First-principles data

Task: estimate the DFT (PBEsol) result for Mg₂RhSi (space group P6₃/mmc).
Answer: bulk modulus 101 GPa